Task: estimate the r2SCAN result for Ta6NbMo [Cmmm].
Answer: lattice constant a 6.608 Å, length of lattice vector b 9.292 Å and lattice parameter c 4.615 Å

Q: What does r2SCAN+SOC give for the (110) surface plane of SrHN [I4mm] (10.6 Å film)?
A: The surface energy γ is 0.27 J/m2.